Simulation summary

Ni$_2$CuAuTe$_8$ (space group C2/m) / LDA (remark: doubtful: it includes the strain energy of another functional's geometry) / energy of mixing ΔE$_{mix}$ (reference states: NiAuTe$_4$ and NiCuTe$_4$, both in space group P2/m) -2.794 meV per atom